At the DFT (r2SCAN) level, an O atom (bonded to 1 Ga and 2 Zn; 2.60 Å from the defect) at interstitial H (charge +1; as a hydroxyl; nearest metals In at 2.5 Å, In at 2.7 Å, In at 2.8 Å, Zn at 2.9 Å and Zn at 3.1 Å) in amorphous oxide with a metal composition of In:Ga:Zn = 2:1:3 (remark: not checked against measurements; a learned potential made the glass; without the cell's charged background, about 0.2 eV higher per unit of positive charge; with the core hole its sign may differ) shows an initial-state O 1s core-level binding energy shift relative to the O average in the defect-free film of 0.46 eV and an initial-state O 1s core-level binding energy shift relative to the same atom in the defect-free structure of 0.08 eV.